First-principles data

monoclinic hafnium(IV) oxide, Ba-N pair (BaHf–NO) / DFT-r2SCAN (remark: the host may rearrange around Ba_Hf–N_O(+3); the host may rearrange around Ba_Hf(0); the host may rearrange around N_O(+3)) / binding energy (positive if they attract) (Ba_Hf(0) + N_O(+3) → Ba_Hf–N_O(+3)): 3.27 eV
alpha-quartz silicon(IV) oxide (P3221), As-As pair (AsSi–AsSi) / DFT-HSE06 (remark: the host may rearrange around As_Si–As_Si(-2)) / binding energy (positive if they attract) (Fermi level at the conduction band's bottom): 0.53 eV
monoclinic ZrO2 (P21/c), interstitial F next to interstitial F / DFT-HSE06 (remark: the host may rearrange around F_i–F_i(0); the host may rearrange around F_i(0); F_i can rearrange into a lower defect) / binding energy (positive if they attract) (between neutral defects): 1.72 eV
HfZrO4 (Pc), F on O's site next to Ti on Hf's site, an ordered alloy / DFT-r2SCAN / binding energy (positive if they attract) (F_O(+1) + Ti_Hf(+1) → F_O–Ti_Hf(+2)): 0.12 eV / binding energy (positive if they attract) (F_O(+1) + Ti_Hf(0) → F_O–Ti_Hf(+1)): 0.17 eV / binding energy (positive if they attract) (F_O(+1) + Ti_Hf(-1) → F_O–Ti_Hf(0)): 0.48 eV / binding energy (positive if they attract) (F_O(+1) + Ti_Hf(-2) → F_O–Ti_Hf(-1)): 0.73 eV